- Rh thermal ALD on Rh(111) with Rh(acac)3 as precursor, O$_2$ as first co-reactant and CH$_3$OH as second co-reactant, doses: 10 Pa for 2 s then 100 Pa for 10 s then 100 Pa for 10 s, with 5 s purges, acac: acetylacetonate: a mean-field microkinetic model on r²SCAN+rVV10//rev-vdW-DF2 (worse than guessing on published processes) (remark: this model missed its lab check; the model has no sink for the precursor's carbon, so any that stays limits growth; the slab's lower magnetic state isn't used; no growth of Rh, with solid C favoured; that may be false, as this functional puts deposition too far uphill; not yet steady) net Rh gain per ALD cycle at a substrate temperature of 100 °C 0.00 atoms/nm²